First-principles data

Pd2PtC2 (space group C2) (-4.5% biaxial strain in the (010) plane, other dimensions held) was studied in r²SCAN, where its average nearest-neighbour interatomic distance equals 1.996 Å, its shortest bond length from Pd to its first coordination sphere equals 1.979 Å and its distance from Pd to its farthest first-shell neighbor equals 2.138 Å.